Calculated properties

* amorphous InGaZnO4 (cooled at 3 K/ps), O atom (bonded to 1 In, 1 Ga and 2 Zn; to 1 In and 2 Zn without the defect; 3.60 Å from the defect) at interstitial H (charge +1; as a hydroxyl; nearest metals Ga at 2.3 Å, Ga at 2.7 Å, In at 2.8 Å, Zn at 2.9 Å and In at 3.0 Å): r²SCAN (remark: not checked against measurements; a learned potential made the glass; includes a lasting rearrangement of the glass; without the cell's charged background, about 0.2 eV higher per unit of positive charge; with the core hole its sign may differ) O 1s binding energy shift without final-state effects, relative to the O average in the defect-free film 0.30 eV, initial-state contribution to the O 1s binding energy shift, referenced to the same atom with no defect present 1.23 eV